Relaxed structures from a DFT study of S on Sb's site at the Ga core of the 90° Shockley partial in GaSb (F-43m)

They can include metastable forms and reference structures, such as a clean host or a free molecule. Learned potentials proposed many of the starting structures, and made any amorphous part.

The defect in the dipole's cell (Ga288SSb287, net moment 1 μB), relaxed in r2SCAN:
576
Lattice="21.2393 -21.3152 0.0118 23.7565 21.3152 -0.032 0 0 17.3492" pbc="T T T"
Sb 24.491 -14.662 0.003
Sb 16.974 -14.645 0.018
Ga 19.481 -13.754 0.02
Sb 11.882 -11.102 0.026
Sb 19.443 -11.091 0.013
Ga 21.951 -10.208 0.009
Sb 21.983 -7.549 0.008
Ga 24.491 -6.66 0.002
Ga 31.898 -6.73 0.008
Ga 9.301 -6.61 0.017
Ga 16.983 -6.649 0.003
Sb 31.927 -4.093 -0.002
Sb 39.187 -4.071 -0.003
Sb 17.105 -3.988 -0.003
Sb 24.608 -3.999 0
Sb 9.21 -3.939 0.013
Ga 4.15 -3.106 0.022
Ga 19.656 -3.11 0.001
Ga 27.118 -3.099 -0.011
Sb 20.006 -0.462 0.001
Sb 41.345 -0.467 -0.011
Ga 1.238 0.444 0.04
Ga 38.832 0.394 -0.007
Sb 38.349 3.047 0.015
Sb 22.85 3.101 -0.004
Sb 15.492 3.234 -0.009
Ga 25.378 4.007 -0.006
Ga 40.84 4.008 0.004
Ga 17.977 4.055 -0.006
Sb 33.099 6.598 0.02
Sb 18.062 6.688 0.001
Sb 25.5 6.665 -0.004
Ga 28.025 7.545 0
Ga 35.632 7.514 0.004
Ga 20.548 7.567 -0.006
Sb 20.572 10.214 -0.001
Sb 28.064 10.21 -0.001
Ga 15.612 11.057 0.019
Ga 23.06 11.109 -0.009
Ga 30.582 11.096 0.012
Sb 23.022 13.764 -0.009
Sb 30.557 13.768 -0.002
Ga 18.044 14.603 -0.009
Ga 25.515 14.654 -0.01
Sb 25.412 17.311 -0.015
Ga 20.391 18.188 -0.007
Ga 34.408 -3.274 0.14
Sb 3.779 -0.45 0.104
Ga 8.592 0.417 0.069
Ga 33.08 3.902 0.059
Sb 15.58 13.69 0.056
Ga 14.943 0.67 0.337
Sb 34.875 -0.712 0.548
Ga 12.652 0.66 1.327
Sb 13.225 -3.856 1.998
Sb 11.877 3.149 2.035
Sb 30.63 -11.091 2.142
Ga 13.171 -6.547 2.094
Ga 15.855 -3.045 2.141
Sb 37.511 -0.567 2.064
Sb 31.077 -0.501 2.116
Ga 26.274 0.456 2.095
Ga 7.029 4.053 2.104
Ga 14.285 4.151 2.137
Ga 9.42 7.602 2.1
Sb 18.406 -18.199 2.184
Ga 20.898 -17.3 2.179
Sb 20.759 -14.647 2.179
Sb 28.2 -14.628 2.151
Ga 15.659 -13.801 2.189
Ga 23.249 -13.761 2.174
Sb 15.653 -11.111 2.177
Sb 23.204 -11.107 2.169
Ga 33.131 -10.277 2.157
Ga 10.622 -10.161 2.195
Ga 18.176 -10.211 2.186
Ga 25.698 -10.226 2.16
Sb 33.117 -7.656 2.158
Sb 25.717 -7.57 2.163
Sb 10.632 -7.459 2.181
Sb 18.211 -7.537 2.19
Ga 20.739 -6.66 2.18
Ga 28.205 -6.676 2.157
Sb 5.458 -3.969 2.2
Sb 20.863 -3.997 2.185
Sb 28.297 -4.022 2.158
Ga 30.792 -3.159 2.172
Ga 37.997 -3.163 2.173
Ga 23.392 -3.099 2.168
Ga 7.964 -3.022 2.234
Sb 16.407 -0.43 2.241
Sb 23.721 -0.448 2.155
Ga 18.898 0.448 2.2
Ga 42.526 0.461 2.156
Sb 4.602 3.094 2.173
Sb 19.135 3.103 2.167
Sb 26.632 3.104 2.152
Ga 36.957 3.842 2.186
Ga 21.635 4.002 2.164
Ga 29.208 3.962 2.157
Sb 29.296 6.639 2.161
Sb 36.889 6.558 2.167
Sb 21.76 6.657 2.164
Sb 14.354 6.76 2.168
Ga 31.843 7.5 2.201
Ga 16.849 7.568 2.171
Ga 24.26 7.561 2.164
Sb 16.856 10.198 2.182
Sb 24.303 10.221 2.164
Sb 31.868 10.198 2.178
Ga 19.331 11.097 2.167
Ga 26.809 11.114 2.165
Sb 19.289 13.743 2.166
Sb 26.787 13.778 2.163
Ga 21.764 14.64 2.161
Ga 29.295 14.681 2.17
Sb 21.655 17.289 2.153
Ga 24.123 18.193 2.151
Sb 23.789 20.853 2.163
Ga 35.587 -6.785 2.258
Sb 35.569 -4.159 2.324
Ga 5.09 0.452 2.255
Sb 34.302 2.987 2.27
Sb 7.679 -0.357 2.412
Ga 33.546 0.414 2.522
Sb 12.663 -0.383 3.862
Ga 12.075 -2.978 4.224
Ga 29.869 0.437 4.249
Ga 38.787 0.443 4.206
Ga 10.67 4.114 4.228
Sb 10.662 6.741 4.248
Sb 24.486 -14.658 4.346
Ga 19.493 -13.763 4.35
Ga 26.96 -13.771 4.335
Sb 19.455 -11.102 4.346
Sb 26.914 -11.128 4.334
Ga 14.392 -10.16 4.332
Ga 21.962 -10.219 4.341
Ga 29.391 -10.246 4.316
Sb 21.991 -7.561 4.34
Sb 29.383 -7.617 4.325
Sb 14.408 -7.464 4.303
Ga 31.883 -6.84 4.324
Ga 24.496 -6.674 4.334
Sb 31.887 -4.226 4.317
Sb 24.609 -4.014 4.33
Sb 39.217 -4.048 4.343
Ga 19.616 -3.085 4.348
Ga 27.11 -3.11 4.324
Sb 27.378 -0.457 4.306
Sb 41.332 -0.462 4.313
Ga 1.256 0.454 4.339
Sb 15.432 3.099 4.279
Sb 22.853 3.105 4.334
Sb 38.356 3.085 4.342
Sb 8.207 3.228 4.33
Ga 17.918 3.987 4.334
Ga 25.385 4.005 4.322
Ga 40.869 4.006 4.323
Sb 18.035 6.64 4.337
Sb 25.512 6.669 4.326
Ga 20.524 7.536 4.331
Ga 35.631 7.507 4.338
Ga 13.134 7.609 4.333
Ga 28.038 7.559 4.324
Sb 13.124 10.229 4.336
Sb 20.559 10.189 4.33
Sb 28.087 10.233 4.327
Ga 23.047 11.094 4.333
Ga 30.61 11.142 4.337
Sb 23.011 13.749 4.331
Sb 30.619 13.832 4.331
Ga 18.056 14.622 4.34
Ga 25.501 14.641 4.329
Sb 25.388 17.297 4.324
Ga 20.424 18.2 4.326
Sb 22.137 -18.208 4.359
Ga 24.607 -17.303 4.358
Sb 16.985 -14.65 4.351
Sb 11.88 -11.104 4.358
Ga 16.954 -6.608 4.354
Ga 9.385 -6.5 4.361
Sb 17.042 -3.935 4.363
Sb 9.411 -3.789 4.364
Ga 4.116 -3.12 4.357
Sb 3.764 -0.46 4.356
Sb 19.976 -0.438 4.424
Ga 15.146 0.428 4.388
Ga 22.526 0.453 4.358
Sb 30.437 3.055 4.351
Ga 33.068 3.88 4.443
Sb 33.096 6.583 4.397
Ga 15.624 11.049 4.357
Sb 15.605 13.675 4.387
Ga 34.306 -3.289 4.494
Ga 8.793 0.661 4.687
Sb 33.844 -0.693 4.987
Ga 11.072 0.647 5.689
Sb 31.19 -0.659 6.252
Sb 37.721 -0.485 6.423
Sb 11.819 3.136 6.37
Ga 9.434 7.584 6.434
Sb 18.394 -18.203 6.537
Ga 20.893 -17.308 6.543
Sb 20.752 -14.652 6.526
Sb 28.199 -14.615 6.521
Ga 23.244 -13.767 6.519
Ga 15.709 -13.744 6.514
Sb 15.676 -11.072 6.497
Sb 23.197 -11.113 6.516
Sb 30.637 -11.097 6.481
Ga 10.621 -10.164 6.527
Ga 18.197 -10.198 6.509
Ga 25.69 -10.234 6.509
Ga 33.123 -10.241 6.514
Sb 25.705 -7.581 6.508
Sb 33.115 -7.617 6.519
Sb 10.629 -7.464 6.53
Sb 18.229 -7.535 6.504
Ga 20.753 -6.659 6.505
Ga 28.194 -6.703 6.495
Ga 13.167 -6.556 6.494
Sb 28.262 -4.06 6.496
Sb 5.43 -4.003 6.516
Sb 20.874 -4.001 6.5
Sb 13.215 -3.865 6.479
Ga 30.753 -3.254 6.463
Ga 37.976 -3.15 6.5
Ga 23.402 -3.106 6.497
Ga 7.923 -3.049 6.514
Sb 23.738 -0.456 6.512
Ga 26.244 0.476 6.49
Ga 42.564 0.461 6.469
Sb 4.602 3.11 6.52
Sb 19.104 3.093 6.515
Sb 26.613 3.119 6.498
Ga 14.3 4.01 6.463
Ga 21.621 3.988 6.502
Ga 29.17 4.002 6.488
Ga 37.057 3.99 6.523
Ga 7.039 4.069 6.548
Sb 21.752 6.649 6.501
Sb 14.332 6.657 6.479
Sb 29.281 6.667 6.501
Sb 36.955 6.659 6.506
Ga 16.819 7.533 6.505
Ga 24.258 7.546 6.496
Ga 31.821 7.539 6.532
Sb 16.845 10.173 6.522
Sb 24.299 10.206 6.499
Sb 31.86 10.223 6.513
Ga 19.327 11.069 6.499
Ga 26.805 11.094 6.498
Sb 19.298 13.715 6.494
Sb 26.775 13.757 6.496
Ga 21.768 14.642 6.502
Ga 29.279 14.652 6.494
Sb 21.666 17.297 6.498
Ga 24.138 18.204 6.5
Sb 23.854 20.869 6.502
Ga 35.604 -6.789 6.564
Sb 35.577 -4.161 6.615
Ga 15.806 -3.006 6.556
Sb 7.336 -0.432 6.608
Ga 4.857 0.449 6.565
Ga 18.663 0.451 6.584
Sb 34.534 3.054 6.614
Sb 16.058 -0.346 6.739
Ga 35.277 0.479 6.877
Sb 11.07 -0.423 8.195
Ga 30.123 0.444 8.518
Ga 10.689 4.097 8.549
Ga 29.414 -10.201 8.645
Sb 14.443 -7.514 8.642
Ga 11.713 -3.014 8.552
Sb 27.535 -0.455 8.589
Sb 41.397 -0.465 8.644
Ga 38.906 0.427 8.574
Sb 30.474 3.087 8.627
Sb 10.652 6.721 8.6
Ga 13.136 7.563 8.642
Sb 22.17 -18.204 8.721
Ga 24.654 -17.302 8.72
Sb 24.497 -14.652 8.694
Sb 16.977 -14.639 8.691
Ga 19.485 -13.751 8.692
Ga 26.968 -13.75 8.687
Sb 11.881 -11.095 8.698
Sb 19.445 -11.088 8.686
Sb 26.934 -11.1 8.685
Ga 14.405 -10.194 8.671
Ga 21.953 -10.206 8.681
Sb 29.429 -7.559 8.662
Sb 21.984 -7.547 8.681
Ga 24.492 -6.659 8.672
Ga 31.923 -6.698 8.681
Ga 9.298 -6.61 8.702
Ga 16.982 -6.647 8.676
Sb 39.208 -4.094 8.65
Sb 17.102 -3.985 8.669
Sb 24.609 -3.999 8.671
Sb 31.969 -4.049 8.674
Sb 9.208 -3.938 8.71
Ga 4.154 -3.105 8.704
Ga 19.652 -3.108 8.674
Ga 27.119 -3.096 8.659
Sb 19.998 -0.46 8.678
Ga 8.605 0.419 8.747
Ga 1.262 0.451 8.744
Ga 22.514 0.454 8.659
Sb 8.287 3.098 8.709
Sb 22.848 3.102 8.67
Sb 38.357 3.06 8.685
Sb 15.477 3.239 8.694
Ga 33.083 3.903 8.723
Ga 25.376 4.009 8.667
Ga 40.853 4.015 8.674
Ga 17.966 4.057 8.685
Sb 33.1 6.6 8.688
Sb 18.06 6.689 8.677
Sb 25.499 6.666 8.671
Ga 28.023 7.544 8.675
Ga 35.63 7.523 8.67
Ga 20.547 7.568 8.671
Sb 13.128 10.188 8.65
Sb 20.57 10.215 8.674
Sb 28.063 10.21 8.673
Ga 15.613 11.051 8.69
Ga 23.061 11.107 8.669
Ga 30.581 11.096 8.685
Sb 15.586 13.685 8.726
Sb 23.025 13.761 8.67
Sb 30.555 13.768 8.672
Ga 18.057 14.583 8.657
Ga 25.517 14.653 8.669
Sb 25.416 17.31 8.668
Ga 20.406 18.184 8.663
Ga 34.473 -3.261 8.83
Sb 3.793 -0.448 8.792
Ga 14.939 0.675 9.02
Sb 34.997 -0.68 9.309
Ga 12.646 0.646 10.012
Sb 37.61 -0.65 10.612
Sb 13.228 -3.859 10.68
Sb 11.816 3.129 10.709
Sb 15.651 -11.109 10.849
Sb 23.201 -11.099 10.846
Sb 30.63 -11.08 10.812
Ga 33.133 -10.28 10.827
Ga 25.69 -10.204 10.841
Sb 33.116 -7.658 10.831
Sb 25.717 -7.553 10.839
Ga 28.209 -6.669 10.828
Ga 13.174 -6.55 10.774
Sb 28.303 -4.014 10.827
Ga 38.005 -3.264 10.839
Ga 23.39 -3.097 10.838
Ga 30.799 -3.15 10.844
Ga 15.857 -3.049 10.818
Sb 31.091 -0.492 10.771
Sb 23.722 -0.447 10.825
Ga 26.275 0.458 10.766
Ga 42.508 0.464 10.838
Sb 19.139 3.103 10.846
Sb 26.634 3.104 10.823
Ga 36.938 3.854 10.843
Ga 21.639 4.003 10.842
Ga 29.211 3.96 10.829
Ga 14.241 4.141 10.842
Sb 29.297 6.637 10.833
Sb 36.885 6.566 10.833
Sb 14.342 6.748 10.839
Sb 21.762 6.659 10.84
Ga 9.422 7.618 10.752
Ga 16.842 7.558 10.848
Ga 24.263 7.563 10.84
Sb 24.307 10.223 10.841
Ga 19.326 11.089 10.845
Ga 26.814 11.119 10.84
Sb 19.285 13.735 10.845
Sb 26.795 13.784 10.841
Ga 21.761 14.634 10.839
Ga 29.305 14.691 10.845
Sb 21.648 17.286 10.833
Ga 24.118 18.189 10.831
Sb 23.772 20.848 10.846
Sb 18.393 -18.197 10.864
Ga 20.881 -17.295 10.865
Sb 20.753 -14.642 10.858
Sb 28.218 -14.635 10.864
Ga 15.657 -13.798 10.859
Ga 23.241 -13.752 10.852
Ga 10.623 -10.164 10.87
Ga 18.174 -10.21 10.857
Sb 10.636 -7.464 10.857
Sb 18.211 -7.537 10.862
Ga 35.593 -6.815 10.935
Ga 20.738 -6.66 10.851
Sb 5.471 -3.952 10.882
Sb 20.863 -3.997 10.856
Ga 7.978 -2.99 10.942
Sb 16.397 -0.431 10.923
Ga 18.892 0.447 10.88
Ga 5.077 0.45 10.948
Sb 34.288 3.004 10.946
Sb 4.656 3.098 10.909
Ga 7.111 4.034 10.913
Ga 31.843 7.503 10.871
Sb 16.849 10.189 10.857
Sb 31.869 10.2 10.851
Sb 35.564 -4.189 11.019
Sb 7.674 -0.297 11.104
Ga 33.552 0.43 11.215
Sb 12.645 -0.382 12.549
Ga 12.079 -2.982 12.907
Sb 41.222 -0.469 12.943
Ga 29.884 0.431 12.92
Ga 38.642 0.44 12.919
Ga 10.575 4.086 12.895
Sb 10.608 6.723 12.915
Sb 22.122 -18.212 13.035
Ga 24.585 -17.298 13.035
Sb 16.969 -14.656 13.024
Sb 24.479 -14.652 13.021
Ga 19.478 -13.764 13.024
Ga 26.951 -13.754 13.011
Sb 11.882 -11.109 13.032
Sb 19.446 -11.103 13.019
Sb 26.906 -11.115 13.009
Ga 14.394 -10.163 13.008
Ga 21.952 -10.216 13.015
Ga 29.387 -10.245 12.99
Sb 21.987 -7.558 13.013
Sb 29.38 -7.616 12.998
Sb 14.412 -7.468 12.98
Ga 31.881 -6.845 12.998
Ga 24.49 -6.662 13.007
Ga 16.958 -6.611 13.029
Ga 9.389 -6.513 13.037
Sb 31.879 -4.23 12.989
Sb 39.201 -4.069 13.044
Sb 24.606 -4.006 13.001
Sb 17.047 -3.939 13.037
Sb 9.424 -3.798 13.045
Ga 4.108 -3.127 13.033
Ga 19.621 -3.088 13.022
Ga 27.109 -3.107 12.992
Sb 3.738 -0.472 13.033
Sb 27.386 -0.454 12.973
Ga 1.229 0.448 13.022
Ga 22.533 0.452 13.031
Sb 15.429 3.095 12.957
Sb 22.863 3.103 13.006
Sb 30.436 3.055 13.026
Sb 38.32 3.091 13.002
S 8.243 3.29 13.019
Ga 17.92 3.986 13.009
Ga 25.394 4.004 12.996
Ga 40.844 3.998 12.993
Sb 18.034 6.638 13.013
Sb 25.515 6.669 13.001
Ga 20.524 7.536 13.008
Ga 35.63 7.504 13.013
Ga 13.109 7.567 13.004
Ga 28.041 7.558 12.998
Sb 13.101 10.196 13.009
Sb 20.557 10.188 13.009
Sb 28.089 10.232 13.002
Ga 15.607 11.018 13.033
Ga 23.045 11.093 13.009
Ga 30.612 11.14 13.011
Sb 23.008 13.748 13.009
Sb 30.622 13.831 13.007
Ga 18.044 14.598 13.022
Ga 25.499 14.637 13.005
Sb 25.381 17.291 13.002
Ga 20.399 18.194 12.998
Sb 19.982 -0.441 13.097
Ga 15.137 0.425 13.073
Ga 33.058 3.897 13.123
Sb 33.091 6.593 13.07
Sb 15.594 13.646 13.069
Ga 34.295 -3.292 13.179
Ga 8.821 0.795 13.348
Sb 33.8 -0.697 13.648
Ga 11.107 0.724 14.377
Sb 31.172 -0.675 14.94
Sb 11.786 3.197 15.049
Ga 30.737 -3.272 15.139
Ga 42.465 0.446 15.134
Sb 4.639 3.096 15.141
Ga 7.106 4.024 15.096
Ga 14.298 4.033 15.123
Ga 9.433 7.591 15.118
Sb 18.361 -18.21 15.203
Ga 20.857 -17.313 15.203
Sb 20.737 -14.656 15.197
Sb 28.215 -14.645 15.153
Ga 23.229 -13.767 15.192
Ga 15.703 -13.748 15.193
Sb 15.674 -11.076 15.173
Sb 23.187 -11.113 15.188
Sb 30.631 -11.095 15.156
Ga 33.12 -10.25 15.188
Ga 10.625 -10.174 15.203
Ga 18.194 -10.2 15.186
Ga 25.676 -10.224 15.179
Sb 25.695 -7.575 15.179
Sb 33.106 -7.629 15.194
Sb 10.635 -7.474 15.204
Sb 18.23 -7.537 15.18
Ga 35.593 -6.801 15.239
Ga 20.753 -6.66 15.181
Ga 28.186 -6.709 15.17
Ga 13.171 -6.561 15.17
Sb 28.247 -4.066 15.168
Sb 5.439 -3.99 15.187
Sb 20.878 -4.002 15.175
Sb 13.224 -3.868 15.155
Ga 37.945 -3.152 15.193
Ga 23.405 -3.104 15.174
Ga 7.931 -3.021 15.167
Ga 15.816 -3.011 15.231
Sb 23.747 -0.455 15.186
Sb 37.641 -0.491 15.156
Sb 7.34 -0.386 15.248
Ga 4.845 0.433 15.228
Ga 26.256 0.473 15.163
Sb 19.119 3.09 15.181
Sb 26.617 3.117 15.175
Ga 21.633 3.988 15.172
Ga 29.172 4 15.166
Ga 37.041 3.982 15.21
Sb 21.756 6.649 15.175
Sb 14.331 6.671 15.158
Sb 29.282 6.665 15.177
Sb 36.951 6.652 15.182
Ga 16.823 7.536 15.18
Ga 24.262 7.547 15.17
Ga 31.821 7.539 15.212
Sb 16.842 10.173 15.201
Sb 24.303 10.208 15.173
Sb 31.861 10.222 15.189
Ga 19.324 11.072 15.177
Ga 26.81 11.098 15.172
Sb 19.289 13.718 15.181
Sb 26.781 13.762 15.17
Ga 21.758 14.645 15.174
Ga 29.288 14.66 15.17
Sb 21.649 17.302 15.173
Ga 24.122 18.203 15.171
Sb 23.784 20.863 15.16
Sb 35.554 -4.177 15.297
Ga 18.672 0.449 15.256
Sb 34.514 3.067 15.285
Sb 16.068 -0.351 15.413
Ga 35.172 0.481 15.553
Sb 11.058 -0.406 16.856
Ga 11.714 -3.005 17.213
Ga 30.125 0.443 17.208
Ga 24.642 -17.311 17.346
Ga 26.964 -13.767 17.335
Sb 26.925 -11.117 17.332
Ga 14.406 -10.198 17.348
Ga 29.403 -10.22 17.326
Sb 29.409 -7.582 17.338
Sb 14.445 -7.519 17.318
Sb 27.539 -0.458 17.269
Ga 22.522 0.453 17.333
Sb 8.289 3.094 17.293
Sb 30.472 3.087 17.307
Ga 10.687 4.112 17.265
Sb 10.651 6.731 17.285
Ga 13.137 7.568 17.326
Sb 13.127 10.192 17.328
Sb 22.157 -18.21 17.353
